According to BEEF-vdW on rescaled rev-vdW-DF2 geometries, I in place of one Si atom 4.4 Å below the Si-terminated C54-TiSi2(111) surface (axes a < b < c) (remark: the same calculation in rev-vdW-DF2 missed its lab check on pure metals; the clean surface is partly reconstructed) has an incorporation energy of I in place of Si (I supplied by gaseous HI minus ½ H2, displaced atom going to crystalline Si) of 2.93 eV.
According to RPBE on rescaled rev-vdW-DF2 geometries, P in place of one Cu atom in the top plane of the Cu(100) surface (remark: the same calculation in rev-vdW-DF2 missed its lab check on pure metals) has a substitutional impurity formation energy (μ_P set by gaseous PH3 minus 3/2 H2, μ_Cu by bulk solid Cu) of -0.37 eV and a segregation energy ΔE_seg referenced to a like site 5.4 Å beneath the surface (negative values favour this site) of -0.65 eV.
According to BEEF-vdW on rescaled rev-vdW-DF2 geometries, the MnP-type RhSi(011) slab in which one Rh atom 0.8 Å below the Si-terminated surface is replaced by C (lattice constants ordered b < a < c, carbon displaced from the site upon relaxation) (remark: the same calculation in rev-vdW-DF2 missed its lab check on pure metals) has a reaction energy for C substitution on the Rh site, consuming CH4(g) and producing 2 H2(g) and Rh(s) of 4.98 eV.
At the BEEF-vdW on rescaled rev-vdW-DF2 geometries level, the Si-terminated CoSi2(111) slab with C substituted at one Si site 4.5 Å below the surface (remark: the same calculation in rev-vdW-DF2 missed its lab check on pure metals; the thin clean slab is slightly more stable with its upper planes slid; a whole plane shifted sideways, so it may depend on the slab's size; in this small cell a structure with slid planes lies lower) shows a reaction energy for C substitution on the Si site, consuming CH4(g) and producing 2 H2(g) and Si(s) of 4.05 eV.
At the BEEF-vdW on rescaled rev-vdW-DF2 geometries level, P_Pt in Pt(111) (site depth 2.3 Å) (optimized geometry has P off its nominal site) (remark: the same calculation in rev-vdW-DF2 missed its lab check on pure metals) shows a substitutional impurity formation energy (μ_P set by gaseous PH3 minus 3/2 H2, μ_Pt by bulk solid Pt) of -1.14 eV and a segregation energy ΔE_seg referenced to a like site 4.6 Å beneath the surface (negative values favour this site) of -0.81 eV.
At the RPBE on rescaled rev-vdW-DF2 geometries level, Al in place of one Si atom in the top plane of the Ru/Si-terminated CsCl-type RuSi(110) surface (remark: the same calculation in rev-vdW-DF2 missed its lab check on pure metals) shows a ΔE_sub (Al from Al(s), Si to Si(s)) of -0.28 eV and a segregation energy ΔE_seg referenced to a like site 4.2 Å beneath the surface (negative values favour this site) of 0.17 eV.
At the BEEF-vdW on rescaled rev-vdW-DF2 geometries level, the Al-terminated Al3Ta(110) slab with B substituted at one Al site 4.0 Å below the surface (remark: the same calculation in rev-vdW-DF2 missed its lab check on pure metals) shows a substitutional impurity formation energy (μ_B set by gaseous BH3 minus 3/2 H2, μ_Al by bulk solid Al) of 0.55 eV.
At the rev-vdW-DF2 level, Ta_Si in δ-Ni2Si(100) (Ni termination, depth 3.1 Å) (cell edges b₀ < a₀ < c₀) (remark: this method missed its lab check on pure metals; the clean slab may be magnetic) shows a ΔE_sub (Ta from Ta(s), Si to Si(s)) of 1.56 eV.
According to BEEF-vdW on rescaled rev-vdW-DF2 geometries, N_Ru in Ru(10-11) (site depth 2.3 Å) (optimized geometry has N off its nominal site) (remark: the same calculation in rev-vdW-DF2 missed its lab check on pure metals) has a substitutional impurity formation energy (μ_N set by gaseous NH3 minus 3/2 H2, μ_Ru by bulk solid Ru) of 3.76 eV and a segregation energy ΔE_seg referenced to a like site 4.4 Å beneath the surface (negative values favour this site) of -0.41 eV.
According to rev-vdW-DF2, the Si-terminated IrSi(011) slab with P substituted at one Si site 1.5 Å below the surface (cell edges b₀ < a₀ < c₀) (remark: this method missed its lab check on pure metals) has a substitutional impurity formation energy (μ_P set by gaseous PH3 minus 3/2 H2, μ_Si by bulk solid Si) of -0.10 eV and a segregation energy ΔE_seg referenced to a like site 4.5 Å beneath the surface (negative values favour this site) of -0.11 eV.
According to r2SCAN, substitutional zirconium on an tantalum site in a-Ta2N (site average) (remark: not checked against measurements; a learned potential made the glass) has a substitution energy with bulk Zr and bulk Ta as reference states of -0.56 eV.
At the BEEF-vdW on rescaled rev-vdW-DF2 geometries level, the Al3Ti(110) slab with one As atom substituted at the Ti site 1.3 Å below its Al-terminated surface (optimized geometry has As off its nominal site) (remark: the same calculation in rev-vdW-DF2 missed its lab check on pure metals) shows a substitutional impurity formation energy (μ_As set by gaseous AsH3 minus 3/2 H2, μ_Ti by bulk solid Ti) of 1.07 eV and a segregation energy ΔE_seg referenced to a like site 4.0 Å beneath the surface (negative values favour this site) of -0.15 eV.
According to RPBE on rescaled rev-vdW-DF2 geometries, the NbSi2(10-12) slab with one Sb atom substituted at the Nb site 4.1 Å below its Si-terminated surface (remark: the same calculation in rev-vdW-DF2 missed its lab check on pure metals; metastable, as a structure with a displaced host atom lies lower) has a substitutional impurity formation energy (μ_Sb set by gaseous SbH3 minus 3/2 H2, μ_Nb by bulk solid Nb) of 3.98 eV.
According to BEEF-vdW on rescaled rev-vdW-DF2 geometries, the (100) face of rhodium with one carbon atom incorporated substitutionally in its first atomic layer (optimized geometry has C off its nominal site) (remark: the same calculation in rev-vdW-DF2 missed its lab check on pure metals) has a reaction energy for C substitution on the Rh site, consuming CH4(g) and producing 2 H2(g) and Rh(s) of 1.71 eV and a segregation energy ΔE_seg referenced to a like site 3.7 Å beneath the surface (negative values favour this site) of -1.85 eV.
At the r2SCAN+rVV10 on rescaled rev-vdW-DF2 geometries level, Si/Ti-terminated TiSi(210) with one outermost Si atom replaced by As (axes b < c < a) (remark: the same calculation in rev-vdW-DF2 missed its lab check on pure metals) shows a substitutional impurity formation energy (μ_As set by gaseous AsH3 minus 3/2 H2, μ_Si by bulk solid Si) of -1.76 eV and a segregation energy ΔE_seg referenced to a like site 5.0 Å beneath the surface (negative values favour this site) of -1.33 eV.
According to r2SCAN+rVV10 on rescaled rev-vdW-DF2 geometries, Zn in place of one Al atom 4.1 Å below the Al/Co-terminated CoAl(110) surface (remark: the same calculation in rev-vdW-DF2 missed its lab check on pure metals; the slab may have a lower magnetic state) has a ΔE_sub (Zn from Zn(s), Al to Al(s)) of 1.28 eV.
According to r2SCAN+rVV10 on rescaled rev-vdW-DF2 geometries, B in place of one W atom 4.6 Å below the W(100) surface (B relaxes off the site) (remark: the same calculation in rev-vdW-DF2 missed its lab check on pure metals) has a substitutional impurity formation energy (μ_B set by gaseous BH3 minus 3/2 H2, μ_W by bulk solid W) of 2.23 eV.
At the BEEF-vdW on rescaled rev-vdW-DF2 geometries level, the ScSi(010) slab with one As atom substituted at the Si site 0.4 Å below its Sc-terminated surface (axes c < a < b) (remark: the same calculation in rev-vdW-DF2 missed its lab check on pure metals) shows a substitutional impurity formation energy (μ_As set by gaseous AsH3 minus 3/2 H2, μ_Si by bulk solid Si) of -1.10 eV and a segregation energy ΔE_seg referenced to a like site 5.4 Å beneath the surface (negative values favour this site) of -0.19 eV.
According to r2SCAN+rVV10 on rescaled rev-vdW-DF2 geometries, the Mo3Si(110) slab with one Cl atom substituted at the Mo site 2.4 Å below its Si-terminated surface (remark: the same calculation in rev-vdW-DF2 missed its lab check on pure metals; metastable, as a structure with a displaced host atom lies over 1 eV lower) has an incorporation energy of Cl in place of Mo (Cl supplied by gaseous HCl minus ½ H2, displaced atom going to crystalline Mo) of 4.85 eV and a segregation energy ΔE_seg referenced to a like site 4.1 Å beneath the surface (negative values favour this site) of 0.22 eV.
According to BEEF-vdW on rescaled rev-vdW-DF2 geometries, hafnium replacing one silicon atom in the topmost atomic plane of the cobalt/silicon-terminated (100) surface of CoSi (remark: the same calculation in rev-vdW-DF2 missed its lab check on pure metals; the clean slab may be magnetic) has a ΔE_sub (Hf from Hf(s), Si to Si(s)) of 0.23 eV.
At the r2SCAN+rVV10 on rescaled rev-vdW-DF2 geometries level, H in place of one Ir atom 2.3 Å below the Al/Ir-terminated IrAl(110) surface (H sits at the side of the vacancy, whose formation is included) (remark: the same calculation in rev-vdW-DF2 missed its lab check on pure metals) shows a substitution energy (H taken from gaseous ½ H2, Ir returned to solid Ir) of 1.71 eV and a segregation energy ΔE_seg referenced to a like site 4.4 Å beneath the surface (negative values favour this site) of -0.35 eV.
According to RPBE on rescaled rev-vdW-DF2 geometries, Co_Al in Al(111) (site depth 4.7 Å) (remark: the same calculation in rev-vdW-DF2 missed its lab check on pure metals; a lower magnetic state may have been missed) has a substitutional defect formation energy E_f (μ_Co from ferromagnetic bulk Co, μ_Al from bulk Al) of -0.55 eV.
At the r2SCAN level, substitutional aluminum on an tungsten site in a-W50Si20N30 (site average) (remark: not checked against measurements; a learned potential made the glass) shows a substitution energy with bulk Al and bulk W as reference states of -0.37 eV.
According to r2SCAN+rVV10 on rescaled rev-vdW-DF2 geometries, Ni-substituted tetragonal MoSi2(112) (Si-terminated, one Si → Ni, site depth 4.4 Å) (remark: the same calculation in rev-vdW-DF2 missed its lab check on pure metals) has a substitutional defect formation energy E_f (μ_Ni from ferromagnetic bulk Ni, μ_Si from bulk Si) of 1.90 eV.
At the r2SCAN+rVV10 on rescaled rev-vdW-DF2 geometries level, N in place of one Ni atom 0.3 Å below the Ni/Si-terminated NiSi(111) surface (axes b < a < c, N relaxes off the site) (remark: the same calculation in rev-vdW-DF2 missed its lab check on pure metals) shows an E_f(N_Ni) vs. NH3(g) − 3/2 H2(g) and FM solid Ni of 1.14 eV and a segregation energy ΔE_seg referenced to a like site 4.0 Å beneath the surface (negative values favour this site) of -1.31 eV.
At the r2SCAN+rVV10 on rescaled rev-vdW-DF2 geometries level, the Si-terminated PtSi(011) slab with Ge substituted at one Si site 5.1 Å below the surface (cell edges b₀ < a₀ < c₀) (remark: the same calculation in rev-vdW-DF2 missed its lab check on pure metals) shows a ΔE_sub (Ge from Ge(s), Si to Si(s)) of 0.47 eV.
At the RPBE on rescaled rev-vdW-DF2 geometries level, the Al-terminated RuAl(100) slab with Sn substituted at one Al site 5.8 Å below the surface (remark: the same calculation in rev-vdW-DF2 missed its lab check on pure metals) shows an impurity formation energy E_form for Sn in place of Al, relative to the elemental solids α-Sn and Al of 1.42 eV.
According to r2SCAN, substitutional zinc on an tantalum site in a-Ta36Si14N50 (site average) (remark: not checked against measurements; a learned potential made the glass; only 1 site gave a value) has a substitution energy with bulk Zn and bulk Ta as reference states of 1.48 eV.
According to BEEF-vdW on rescaled rev-vdW-DF2 geometries, a single Mg_Ir defect on a site 4.6 Å under the stepped (211) surface of Ir (remark: the same calculation in rev-vdW-DF2 missed its lab check on pure metals) has a ΔE_sub (Mg from Mg(s), Ir to Ir(s)) of -0.50 eV.
According to BEEF-vdW on rescaled rev-vdW-DF2 geometries, Pd substituting for one Al atom at a depth of 4.2 Å in Al/Ni-terminated NiAl(110) (remark: the same calculation in rev-vdW-DF2 missed its lab check on pure metals) has a ΔE_sub (Pd from Pd(s), Al to Al(s)) of 0.87 eV.
According to RPBE on rescaled rev-vdW-DF2 geometries, a single Pt_Mo defect on a site 4.0 Å under the stepped (321) surface of Mo (remark: the same calculation in rev-vdW-DF2 missed its lab check on pure metals) has a ΔE_sub (Pt from Pt(s), Mo to Mo(s)) of 0.30 eV.
At the RPBE on rescaled rev-vdW-DF2 geometries level, Zn_Pd in Pd(111) (site depth 2.3 Å) (remark: the same calculation in rev-vdW-DF2 missed its lab check on pure metals) shows a ΔE_sub (Zn from Zn(s), Pd to Pd(s)) of -1.56 eV and a segregation energy ΔE_seg referenced to a like site 4.5 Å beneath the surface (negative values favour this site) of -0.09 eV.